ordered PtSe₀.₂₅S₀.₇₅(110) [P-42m, No. 111]; r²SCAN; γ_surf: 1.18 J/m^2
La₄Al₄Ge₆Si₁₂O₁₃(001) [Immm, No. 71]; r²SCAN (remark: may be polar); γ_surf: 1.38 J/m^2
TiB₁₂(210) [Fm-3m, No. 225]; r²SCAN (remark: perhaps lowered by a distortion); γ_surf: 2.35 J/m^2
NaMgBr₃(120) [Pnma, No. 62]; r²SCAN; γ_surf: 0.24 J/m^2